Calculated properties

Within PET-MAD-S 1.6 (machine-learned potential), monoclinic zirconium oxide in #14 (strained +1.5% in shear between [010] and [100]) is found to have an energy relative to the unstrained cell of 1.011 meV/atom and a shear stress of 1.827 GPa.